ωB97M-V/C-PCM//B3LYP-D4 gives Si-Si bond cleavage in Si(SiH3)(OH)2-SiH3 (a cluster model of silicon) by HF in aqueous solution (4 additional explicit waters, etchant concentration 1 mol/L, associative mechanism, alternative to the lowest-energy path located) (remark: this method missed its lab check) a Gibbs energy barrier at 25 °C (largest rise from the reactants or any minimum reached first) of 81.0 kJ/mol. LC-ωPBE-D3(BJ)/SMD//B3LYP-D4 predicts that the aqueous cleavage of the Ge-Ge bond of Ge(GeH3)(OH)2-GeH3 (a cluster model of germanium) by HF2⁻ (1 further explicit water, etchant at 1 mol/L, associative path) (remark: this method missed its lab check; the change with temperature is unreliable; with so few waters the barrier may be far off; ωB97M-V's barriers for Ge and SiGe are far above those from measured etch rates) has a log10 of the Eyring rate per bond in s⁻¹ (80 °C, 1 mol/L of etchant) of -8.0.